1. half-Heusler TaIrGe, (110)-plane biaxial strain: -2%: DFT (PBEsol) lowest optical phonon at the zone centre (negative if imaginary) 179.4 cm⁻¹, mean electronic relative permittivity 18.38, long-wavelength refractive index (mean over directions) 4.287
2. Na₂H₂ClF₃ (Pm, no. 6), (001)-plane biaxial strain: +4.5%: HSE06 hybrid DFT lowest optical phonon at the zone centre (negative if imaginary) 57.90 cm⁻¹
3. InAl₅P₄As₂ (P3m1, no. 156): r2SCAN meta-GGA lowest optical phonon at the zone centre (negative if imaginary) 41.70 cm⁻¹
4. Ti₂Ru₃Bi₂ (R3m, no. 160), in the Ti₂Ru₃Sb₂ lattice: DFT (PBEsol) lowest optical phonon at the zone centre (negative if imaginary) 94.13 cm⁻¹
5. TiNiCuAl (F4̄3m, no. 216), external pressure of 4 GPa: DFT (PBEsol) lowest optical phonon at the zone centre (negative if imaginary) 141.3 cm⁻¹
6. HfPtCuZn (F-43m), on the lattice of TaPtCuZn: GAM lowest optical phonon at the zone centre (negative if imaginary) 131.6 cm⁻¹
7. Ag₂ZnGeTe₄ (I4̄, no. 82), +2.4% shear, axes [100] and [001]: DFT (PBEsol) lowest optical phonon at the zone centre (negative if imaginary) 28.40 cm⁻¹
8. Sr2CuAg (P4/mmm): HSE06 hybrid DFT lowest optical phonon at the zone centre (negative if imaginary) 59.73 cm⁻¹